DFT results

Compound & Symmetry & Method & Result \\
\hline
MgHg2CdSe4 & I-42m & r2SCAN+rVV10 and r2SCAN & largest longitudinal component of the piezoelectric stress tensor in any direction 0.39 C/m²; maximum longitudinal piezoelectric strain constant 9.3 pC/N; largest shear piezoelectric modulus d 17.4 pC/N; unsigned hydrostatic piezo coefficient dh 0.0 pC/N; longitudinal piezoelectric g constant maximised over direction 67.2 mV m/N; largest squared thickness coupling factor 1.4 % \\
BeMgS2 & Cm, No. 8 & r²SCAN & largest longitudinal component of the piezoelectric stress tensor in any direction 0.25 C/m²; maximum longitudinal piezoelectric strain constant 2.9 pC/N; largest shear piezoelectric modulus d 8.1 pC/N; unsigned hydrostatic piezo coefficient dh 0.6 pC/N; longitudinal piezoelectric g constant maximised over direction 43.2 mV m/N; largest squared thickness coupling factor 0.7 % \\
HfGaSbO6 & P42nm, No. 102 & r²SCAN & largest longitudinal component of the piezoelectric stress tensor in any direction 0.31 C/m²; maximum longitudinal piezoelectric strain constant 1.3 pC/N; largest shear piezoelectric modulus d 2.9 pC/N; unsigned hydrostatic piezo coefficient dh 0.8 pC/N; longitudinal piezoelectric g constant maximised over direction 9.1 mV m/N; largest squared thickness coupling factor 0.2 % \\
CuAu-ordered In0.5Ga0.5P & P-4m2, No. 115 & r²SCAN & largest longitudinal component of the piezoelectric stress tensor in any direction 0.08 C/m²; maximum longitudinal piezoelectric strain constant 0.7 pC/N; largest shear piezoelectric modulus d 1.6 pC/N; unsigned hydrostatic piezo coefficient dh 0.0 pC/N; longitudinal piezoelectric g constant maximised over direction 6.7 mV m/N; largest squared thickness coupling factor 0.0 % \\
In2ZnTeS3 & P1, No. 1 & r2SCAN+rVV10 and r2SCAN & largest longitudinal component of the piezoelectric stress tensor in any direction 0.43 C/m²; maximum longitudinal piezoelectric strain constant 6.7 pC/N; largest shear piezoelectric modulus d 11.7 pC/N; unsigned hydrostatic piezo coefficient dh 1.0 pC/N; longitudinal piezoelectric g constant maximised over direction 77.0 mV m/N; largest squared thickness coupling factor 2.4 % \\
kappa-Al2O3 & - & r²SCAN & largest longitudinal component of the piezoelectric stress tensor in any direction 0.96 C/m²; maximum longitudinal piezoelectric strain constant 3.3 pC/N; largest shear piezoelectric modulus d 4.1 pC/N; unsigned hydrostatic piezo coefficient dh 1.1 pC/N; longitudinal piezoelectric g constant maximised over direction 31.4 mV m/N; largest squared thickness coupling factor 2.3 % \\
RuTiTe & F-43m, No. 216 & r²SCAN & largest longitudinal component of the piezoelectric stress tensor in any direction 1.76 C/m²; maximum longitudinal piezoelectric strain constant 15.2 pC/N; largest shear piezoelectric modulus d 26.3 pC/N; unsigned hydrostatic piezo coefficient dh 0.0 pC/N; longitudinal piezoelectric g constant maximised over direction 50.6 mV m/N; largest squared thickness coupling factor 4.8 % \\
Mg2Sn3O8 & P63mc & r²SCAN & largest longitudinal component of the piezoelectric stress tensor in any direction 0.60 C/m²; maximum longitudinal piezoelectric strain constant 5.6 pC/N; largest shear piezoelectric modulus d 5.1 pC/N; unsigned hydrostatic piezo coefficient dh 3.0 pC/N; longitudinal piezoelectric g constant maximised over direction 71.4 mV m/N; largest squared thickness coupling factor 3.2 % \\
Rb3TaO8 & I-42m, No. 121 & r²SCAN & largest longitudinal component of the piezoelectric stress tensor in any direction 0.21 C/m²; maximum longitudinal piezoelectric strain constant 8.6 pC/N; largest shear piezoelectric modulus d 26.7 pC/N; unsigned hydrostatic piezo coefficient dh 0.0 pC/N; longitudinal piezoelectric g constant maximised over direction 119 mV m/N; largest squared thickness coupling factor 1.3 % \\
VCo3Se2S2 & Cmm2, No. 35 & r2SCAN and HSE06 & largest longitudinal component of the piezoelectric stress tensor in any direction 0.05 C/m²; maximum longitudinal piezoelectric strain constant 1.2 pC/N; largest shear piezoelectric modulus d 2.5 pC/N; unsigned hydrostatic piezo coefficient dh 0.7 pC/N; longitudinal piezoelectric g constant maximised over direction 12.4 mV m/N; largest squared thickness coupling factor 0.0 % \\
CuMn2InSe4 & I-42m & r2SCAN+rVV10 and HSE06 & largest longitudinal component of the piezoelectric stress tensor in any direction 0.14 C/m²; maximum longitudinal piezoelectric strain constant 2.7 pC/N; largest shear piezoelectric modulus d 5.7 pC/N; unsigned hydrostatic piezo coefficient dh 0.0 pC/N; longitudinal piezoelectric g constant maximised over direction 33.7 mV m/N; largest squared thickness coupling factor 0.2 % \\
Bi5CuS8 & C2 & r²SCAN & largest longitudinal component of the piezoelectric stress tensor in any direction 3.69 C/m²; maximum longitudinal piezoelectric strain constant 47.6 pC/N; largest shear piezoelectric modulus d 54.2 pC/N; unsigned hydrostatic piezo coefficient dh 43.3 pC/N; longitudinal piezoelectric g constant maximised over direction 24.6 mV m/N; largest squared thickness coupling factor 8.2 % \\
ramanite-(Rb) (RbB5O6(OH)4·2H2O) & - & r2SCAN+rVV10 and r2SCAN & largest longitudinal component of the piezoelectric stress tensor in any direction 0.10 C/m²; maximum longitudinal piezoelectric strain constant 9.9 pC/N; largest shear piezoelectric modulus d 15.6 pC/N; longitudinal piezoelectric g constant maximised over direction 281 mV m/N; highest electromechanical coupling k² in the thickness-shear mode 3.1 %; highest e31,f under substrate clamping 0.16 C/m² \\
ordered Cr2Se1.5S1.5 & R3, No. 146 & r2SCAN and PBEsol+U & largest longitudinal component of the piezoelectric stress tensor in any direction 0.09 C/m²; maximum longitudinal piezoelectric strain constant 1.0 pC/N; largest shear piezoelectric modulus d 2.1 pC/N; unsigned hydrostatic piezo coefficient dh 0.2 pC/N; longitudinal piezoelectric g constant maximised over direction 4.9 mV m/N; largest squared thickness coupling factor 0.0 % \\
half-Heusler TiPtSn & F-43m & r²SCAN & largest longitudinal component of the piezoelectric stress tensor in any direction 0.61 C/m²; maximum longitudinal piezoelectric strain constant 4.2 pC/N; largest shear piezoelectric modulus d 7.2 pC/N; unsigned hydrostatic piezo coefficient dh 0.0 pC/N; longitudinal piezoelectric g constant maximised over direction 19.4 mV m/N; largest squared thickness coupling factor 0.7 % \\
InO2H & Pmn21, No. 31 & r²SCAN & largest longitudinal component of the piezoelectric stress tensor in any direction 1.09 C/m²; maximum longitudinal piezoelectric strain constant 5.0 pC/N; largest shear piezoelectric modulus d 5.7 pC/N; unsigned hydrostatic piezo coefficient dh 4.7 pC/N; longitudinal piezoelectric g constant maximised over direction 51.0 mV m/N; largest squared thickness coupling factor 5.5 % \\
Mn4Be3Ge3O12Se & P-43n, No. 218 & r2SCAN+U and HSE06 & largest longitudinal component of the piezoelectric stress tensor in any direction 0.14 C/m²; maximum longitudinal piezoelectric strain constant 1.5 pC/N; largest shear piezoelectric modulus d 2.6 pC/N; unsigned hydrostatic piezo coefficient dh 0.0 pC/N; longitudinal piezoelectric g constant maximised over direction 24.6 mV m/N; largest squared thickness coupling factor 0.2 % \\
Ba4GeP4 & P-43n & r2SCAN+rVV10 and r2SCAN & largest longitudinal component of the piezoelectric stress tensor in any direction 0.10 C/m²; maximum longitudinal piezoelectric strain constant 2.8 pC/N; largest shear piezoelectric modulus d 4.8 pC/N; unsigned hydrostatic piezo coefficient dh 0.0 pC/N; longitudinal piezoelectric g constant maximised over direction 17.0 mV m/N; largest squared thickness coupling factor 0.1 % \\
B4C & Cm & r²SCAN & largest longitudinal component of the piezoelectric stress tensor in any direction 0.31 C/m²; maximum longitudinal piezoelectric strain constant 0.9 pC/N; largest shear piezoelectric modulus d 1.8 pC/N; unsigned hydrostatic piezo coefficient dh 0.2 pC/N; longitudinal piezoelectric g constant maximised over direction 12.3 mV m/N; largest squared thickness coupling factor 0.3 % \\
sulvanite NbCu3Se4 & - & r²SCAN & largest longitudinal component of the piezoelectric stress tensor in any direction 0.13 C/m²; maximum longitudinal piezoelectric strain constant 3.2 pC/N; largest shear piezoelectric modulus d 5.6 pC/N; unsigned hydrostatic piezo coefficient dh 0.0 pC/N; longitudinal piezoelectric g constant maximised over direction 49.6 mV m/N; largest squared thickness coupling factor 0.4 % \\
K2NdP5O15 & Cc & r²SCAN & largest longitudinal component of the piezoelectric stress tensor in any direction 0.23 C/m²; maximum longitudinal piezoelectric strain constant 5.0 pC/N; largest shear piezoelectric modulus d 7.5 pC/N; unsigned hydrostatic piezo coefficient dh 1.0 pC/N; longitudinal piezoelectric g constant maximised over direction 82.8 mV m/N; largest squared thickness coupling factor 1.0 % \\
tetragonal GaAgS2 & - & r²SCAN & largest longitudinal component of the piezoelectric stress tensor in any direction 0.29 C/m²; maximum longitudinal piezoelectric strain constant 5.9 pC/N; largest shear piezoelectric modulus d 13.5 pC/N; unsigned hydrostatic piezo coefficient dh 0.0 pC/N; longitudinal piezoelectric g constant maximised over direction 71.3 mV m/N; largest squared thickness coupling factor 1.0 % \\
Al2GaCu3Se6 & C2, No. 5 & r²SCAN & largest longitudinal component of the piezoelectric stress tensor in any direction 0.04 C/m²; maximum longitudinal piezoelectric strain constant 0.4 pC/N; largest shear piezoelectric modulus d 0.9 pC/N; unsigned hydrostatic piezo coefficient dh 0.0 pC/N; longitudinal piezoelectric g constant maximised over direction 5.1 mV m/N; largest squared thickness coupling factor 0.0 % \\
LaCaNS & R3m, No. 160 & r²SCAN & largest longitudinal component of the piezoelectric stress tensor in any direction 1.41 C/m²; maximum longitudinal piezoelectric strain constant 20.5 pC/N; largest shear piezoelectric modulus d 38.6 pC/N; unsigned hydrostatic piezo coefficient dh 4.5 pC/N; longitudinal piezoelectric g constant maximised over direction 84.0 mV m/N; largest squared thickness coupling factor 7.1 % \\
GaMnLa3Se7 & P63, No. 173 & r2SCAN+rVV10 and HSE06 & largest longitudinal component of the piezoelectric stress tensor in any direction 1.60 C/m²; maximum longitudinal piezoelectric strain constant 64.2 pC/N; largest shear piezoelectric modulus d 70.3 pC/N; unsigned hydrostatic piezo coefficient dh 11.9 pC/N; longitudinal piezoelectric g constant maximised over direction 203 mV m/N; largest squared thickness coupling factor 17.5 % \\
rhombohedral Ca3SiO5 & - & r²SCAN & largest longitudinal component of the piezoelectric stress tensor in any direction 0.33 C/m²; maximum longitudinal piezoelectric strain constant 1.3 pC/N; largest shear piezoelectric modulus d 1.9 pC/N; unsigned hydrostatic piezo coefficient dh 3.2 pC/N; longitudinal piezoelectric g constant maximised over direction 8.8 mV m/N; largest squared thickness coupling factor 0.4 % \\
GaPO2S2 & C2, No. 5 & r²SCAN & largest longitudinal component of the piezoelectric stress tensor in any direction 0.27 C/m²; maximum longitudinal piezoelectric strain constant 5.4 pC/N; largest shear piezoelectric modulus d 13.7 pC/N; unsigned hydrostatic piezo coefficient dh 2.0 pC/N; longitudinal piezoelectric g constant maximised over direction 86.2 mV m/N; largest squared thickness coupling factor 1.7 % \\
La2NTeF & I-4m2, No. 119 & r²SCAN & largest longitudinal component of the piezoelectric stress tensor in any direction 0.42 C/m²; maximum longitudinal piezoelectric strain constant 12.6 pC/N; largest shear piezoelectric modulus d 34.1 pC/N; unsigned hydrostatic piezo coefficient dh 0.0 pC/N; longitudinal piezoelectric g constant maximised over direction 42.9 mV m/N; largest squared thickness coupling factor 0.5 % \\
BaSc2O7B2 & R32, No. 155 & r²SCAN & largest longitudinal component of the piezoelectric stress tensor in any direction 0.29 C/m²; maximum longitudinal piezoelectric strain constant 4.9 pC/N; largest shear piezoelectric modulus d 16.8 pC/N; unsigned hydrostatic piezo coefficient dh 0.0 pC/N; longitudinal piezoelectric g constant maximised over direction 78.9 mV m/N; largest squared thickness coupling factor 1.2 % \\
FeSi-type RuSi & P213, No. 198 & r²SCAN & largest longitudinal component of the piezoelectric stress tensor in any direction 1.46 C/m²; maximum longitudinal piezoelectric strain constant 4.9 pC/N; largest shear piezoelectric modulus d 8.5 pC/N; unsigned hydrostatic piezo coefficient dh 0.0 pC/N; longitudinal piezoelectric g constant maximised over direction 10.9 mV m/N; largest squared thickness coupling factor 1.1 % \\
CuInCr4Se8 & F-43m & r2SCAN+U and HSE06 & largest longitudinal component of the piezoelectric stress tensor in any direction 0.10 C/m²; maximum longitudinal piezoelectric strain constant 1.2 pC/N; largest shear piezoelectric modulus d 2.1 pC/N; unsigned hydrostatic piezo coefficient dh 0.0 pC/N; longitudinal piezoelectric g constant maximised over direction 12.0 mV m/N; largest squared thickness coupling factor 0.1 % \\
PbMnS2O8 & P43212, No. 96 & r2SCAN+U and HSE06 & largest longitudinal component of the piezoelectric stress tensor in any direction 0.00 C/m²; maximum longitudinal piezoelectric strain constant 0.0 pC/N; largest shear piezoelectric modulus d 3.4 pC/N; unsigned hydrostatic piezo coefficient dh 0.0 pC/N; longitudinal piezoelectric g constant maximised over direction 0.0 mV m/N; largest squared thickness coupling factor 0.0 % \\